Computed values

ionization equilibrium [Cd(C<sub>2</sub>HO<sub>4</sub>)(H<sub>2</sub>O)<sub>5</sub>]⁺ ⇌ H⁺ + [Cd(C<sub>2</sub>O<sub>4</sub>)(H<sub>2</sub>O)<sub>4</sub>] + H<sub>2</sub>O in aqueous media, ligand, in any protonation state: oxalate by LC-ωPBE-D3(BJ)/SMD//B3LYP-D4 with no outer waters and a literature proton hydration energy (remark: the same calculation in ωB97M-V/SMD missed its lab check; the method's mean absolute error on like measurements is 4.1 log units) → pKa at 25 °C 0.9
amorphous gallium-zinc oxide (2:1 Ga:Zn), O atom (bonded to 1 Ga and 2 Zn at 1.86 to 2.00 Å), quenched structure 3, no defects by r2SCAN (remark: such values missed their lab check; a learned potential made the glass) → quadrupole coupling C_Q of ¹⁷O 4.41 MHz, field-gradient asymmetry η 0.52
Rh(111) (clean surface), ordered monolayer of the alcohol C10H5F17O (R-OH → RO* + ½ H2, R = 1H,1H,2H,2H-perfluorodecyl), 2.68 × 10¹⁴ molecules/cm², 1 per cell by rev-vdW-DF2 (remark: this kind of calculation missed its lab check; such tilts were far too large) → tilt of the tails from the surface normal 50 degrees
H-saturated diamond(100)-(2×1) dimer rows, one H per dimer atom, etch step (*C)2(*CH)CH + H(g) → (*C)2CH2 + *CH• (H• breaking the C-C dimer bond), 1.01 nm² slab cell by transition-state theory on HSE06-D3(BJ)//r2SCAN+rVV10 (remark: this method missed its lab check on barriers; semilocal DFT tends to lower or remove radicals' barriers) → log10 of the rate of crossing the barrier in s⁻¹ (from the gas at 1 Torr, per free site, 25 °C) -22.2, log10 of the rate of crossing the barrier in s⁻¹ (from the gas at 1 Torr, per free site, 250 °C) -10.4, log10 of the rate of crossing the barrier in s⁻¹ (from the gas at 1 Torr, per free site, 600 °C) -4.0
near-interface Hf-O bond (regular, non-defective) in the HfO<sub>2</sub>/Si(001) stack, 1.7 Å into the amorphous HfO2 from interface 1, the upper (001) face of Si against HfO2, total charge 0, reaction: among the atoms of Hf-O + HF, a step that breaks Si-O, O-Hf, O-H and Hf-F and forms Si-F, O-H and O-Hf by r2SCAN+rVV10 (remark: one path at one site in one model; a more direct path may be much lower; an end point may not be fully relaxed; not checked against measurements) → forward barrier 2.40 eV, reverse barrier 0.89 eV
otherwise clean AlSb(110) surface, reaction CH3* + H* → CH4(g) (recombinative desorption) at two top atoms that face each other across a trough (Al-CH3 and Sb-H), in-plane supercell area 1.61 nm² by transition-state theory on r2SCAN+rVV10 (remark: this method missed its lab check on barriers) → log10 of the rate constant of crossing the barrier in s⁻¹ (400 °C) 4.8, log10 of the rate constant of crossing the barrier in s⁻¹ (550 °C) 6.2, log10 of the rate constant of crossing the barrier in s⁻¹ (700 °C) 7.1
rutile TiO2 (space group P42/mnm), F on O's site next to F on O's site, charge +1, spin 1/2, about C1 symmetry, nucleus: O with 3 Ti at 1.90 to 2.03 Å, 2.03 Å from the atom with the most spin by PBEsol on HSE06 geometries (remark: this charge is never the stable one) → isotropic ¹⁷O hyperfine coupling a 3.70 MHz, axial ¹⁷O hyperfine coupling b (A∥ = a + 2b) -1.37 MHz, quadrupole coupling eQVzz/h of ¹⁷O 0.99 MHz, net spin on the atom (in its Voronoi cell) 0.008 electrons
Mo-site-doped 2H-MoSe<sub>2</sub> (P63/mmc) with an atomic ratio Ti/(Mo + Ti) of 4.17% (6.7×10²⁰ cm⁻³), bulk layered compound, periodic impurities in the neutral charge state, lattice vectors from r2SCAN+rVV10 before doping, SOC off by TASK on r2SCAN+rVV10 geometries (remark: not checked against measurements; its carriers are neither clearly free nor bound) → shift on doping of the lowest level into which the conduction band edge splits 0.004 eV, spectral weight of the lowest level into which the conduction band edge splits 42 %, shift on doping of the second-lowest level into which the conduction band edge splits 0.079 eV, spectral weight of the second-lowest level into which the conduction band edge splits 52 %
monoclinic (P21/c) HfO2 with Sc on 6.25% of the cation sites and compensating vacancies on 1.56% of the O sites, clamped to the polar phase's (111) plane at 0% biaxial strain, in its own lowest orientation, one quasi-random Hf30Sc2O63 cell by r2SCAN (remark: not checked against measurements; the monoclinic phase is strongly distorted) → energy relative to the polar Pca21 film 22.9 meV per formula unit
O vacancy with added N near the amorphous HfO<sub>2</sub>/amorphous In<sub>3</sub>GaZn<sub>2</sub>O<sub>8</sub> interface, 2.9 Å from interface 1 on the amorphous In<sub>3</sub>GaZn<sub>2</sub>O<sub>8</sub> side by HSE06 (remark: one site in one model; includes a wider rearrangement of the stack; a lower structure may be missing; the passivant doesn't stay bonded at the defect; its depth differs with its charge; not checked against measurements) → binding energy (positive if bound) relative to a free N atom (Fermi level at the VBM of amorphous In3GaZn2O8) 5.22 eV
amorphous In-Ga-Zn-O (In:Ga:Zn = 3:1:1), O atom (bonded to 3 In and 1 Zn; 3.19 Å from the defect) at interstitial H (charge +1; as a hydroxyl; nearest metals Zn at 2.3 Å, In at 2.6 Å, In at 2.6 Å, In at 2.6 Å and In at 3.0 Å) by HSE06 on r2SCAN geometries (remark: such values missed their lab check; a learned potential made the glass; the structure isn't a minimum in HSE06; includes a lasting rearrangement of the glass) → quadrupole coupling C_Q of ¹⁷O 2.42 MHz
the reaction SiH2Cl2* → SiH2Cl* + Cl* on Si-terminated NiSi2(111) precovered with 5.2 CH2CHCH2 per nm², 1.15 nm² cell by rev-vdW-DF2 (remark: this method missed its lab check on clean surfaces' barriers; the layer has a lower arrangement that the search missed; the surface itself rearranges; the layer rearranges into a higher form than its reference, and a lower one may exist; the search may have missed a lower arrangement of the layer; the barrier may be too low, as DFT didn't follow the whole path) → energy of the transition state relative to the gas-phase reactant 1.25 eV